Relaxed structures from a DFT study of the reaction Rh(cod)(Cp)* → Rh(cyclo[CH2CH2CHCHCH2CHCHCH])(Cp)* + H* on Rh(211) precovered with 7.9 O per nm²

They can include metastable forms and reference structures, such as a clean host or a free molecule. Learned potentials proposed many of the starting structures, and made any amorphous part.

A slab (O14Rh120), relaxed in rev-vdW-DF2 with the first 60 atoms held:
134
Lattice="13.4753 0 0 -2.6951 13.2031 0 0 0 27.5" pbc="T T F"
Rh 6.738 0 6
Rh -0.27 1.32 6
Rh 6.199 2.641 6
Rh -0.808 3.961 6
Rh 5.66 5.281 6
Rh -1.347 6.601 6
Rh 5.121 7.922 6
Rh -1.887 9.242 6
Rh 4.582 10.562 6
Rh -2.426 11.883 6
Rh 2.156 0.44 6.778
Rh 8.624 1.76 6.778
Rh 1.617 3.081 6.778
Rh 8.085 4.401 6.778
Rh 1.078 5.721 6.778
Rh 7.546 7.042 6.778
Rh 0.539 8.362 6.778
Rh 7.007 9.682 6.778
Rh 0 11.002 6.778
Rh 6.468 12.323 6.778
Rh 11.05 0.88 7.556
Rh 4.043 2.2 7.556
Rh 10.511 3.521 7.556
Rh 3.504 4.841 7.556
Rh 9.972 6.161 7.556
Rh 2.965 7.482 7.556
Rh 9.433 8.802 7.556
Rh 2.426 10.122 7.556
Rh 8.894 11.443 7.556
Rh 1.887 12.763 7.556
Rh 0 0 8.334
Rh 6.468 1.32 8.334
Rh -0.539 2.641 8.334
Rh 5.929 3.961 8.334
Rh -1.078 5.281 8.334
Rh 5.39 6.601 8.334
Rh -1.617 7.922 8.334
Rh 4.851 9.242 8.334
Rh -2.156 10.562 8.334
Rh 4.312 11.883 8.334
Rh 8.894 0.44 9.112
Rh 1.887 1.76 9.112
Rh 8.355 3.081 9.112
Rh 1.347 4.401 9.112
Rh 7.816 5.721 9.112
Rh 0.808 7.042 9.112
Rh 7.277 8.362 9.112
Rh 0.27 9.682 9.112
Rh 6.738 11.002 9.112
Rh -0.269 12.323 9.112
Rh 4.312 0.88 9.89
Rh 10.78 2.2 9.89
Rh 3.773 3.521 9.89
Rh 10.241 4.841 9.89
Rh 3.234 6.161 9.89
Rh 9.702 7.482 9.89
Rh 2.695 8.802 9.89
Rh 9.163 10.122 9.89
Rh 2.156 11.443 9.89
Rh 8.624 12.763 9.89
Rh 5.659 5.272 10.632
Rh 5.111 7.918 10.616
Rh 4.577 10.561 10.619
Rh 11.031 11.882 10.639
Rh 6.725 0.002 10.652
Rh 13.184 1.336 10.653
Rh 6.197 2.625 10.66
Rh 12.653 3.957 10.666
Rh 12.116 6.609 10.661
Rh 11.563 9.255 10.681
Rh 2.149 0.44 11.398
Rh 8.619 1.761 11.45
Rh 1.598 3.065 11.434
Rh 8.087 4.388 11.381
Rh 1.064 5.728 11.371
Rh 7.521 7.026 11.409
Rh 0.515 8.369 11.396
Rh 6.992 9.668 11.395
Rh 6.449 12.313 11.405
Rh -0.049 10.998 11.495
Rh 11.037 0.864 12.167
Rh 4.051 2.2 12.164
Rh 10.504 3.531 12.203
Rh 3.492 4.834 12.154
Rh 9.965 6.154 12.233
Rh 2.925 7.489 12.177
Rh 9.416 8.768 12.176
Rh 2.432 10.129 12.159
Rh 8.871 11.423 12.185
Rh 1.881 12.746 12.169
Rh 13.454 0.043 12.944
Rh 6.503 1.282 13.029
Rh -0.503 2.651 13.035
Rh 5.887 3.957 13.017
Rh 12.356 5.281 13.019
Rh 5.344 6.614 12.951
Rh 11.787 7.946 13.033
Rh 4.837 9.243 12.979
Rh 4.317 11.85 13.002
Rh 11.259 10.62 13.108
Rh 8.907 0.37 13.74
Rh 1.408 4.435 13.739
Rh 7.729 5.706 13.713
Rh 7.152 8.299 13.71
Rh 6.666 10.947 13.665
Rh 8.327 3.046 13.833
Rh 0.277 9.721 13.847
Rh 1.947 1.844 13.889
Rh 0.854 7.052 13.895
Rh -0.241 12.337 13.875
Rh 3.3 6.18 14.417
Rh 3.779 3.642 14.478
Rh 2.83 8.737 14.464
Rh 2.259 11.456 14.498
O 1.018 0.277 14.591
Rh 10.236 4.813 14.649
O -0.616 8.184 14.649
Rh 9.027 9.961 14.619
Rh 8.726 12.566 14.593
Rh 4.474 0.925 14.707
Rh 10.881 2.138 14.674
O 6.901 4.22 14.687
O 0.001 5.408 14.653
Rh 9.599 7.409 14.702
O 10.298 11.356 14.838
O 6.312 1.27 14.947
O 12.689 2.561 14.933
O 10.029 0.463 15.369
O 8.107 8.46 15.429
O 3.132 2.166 15.537
O 9.475 3.26 15.487
O 10.876 6.342 15.523
O 1.624 9.829 15.461
O 0.95 12.552 15.508
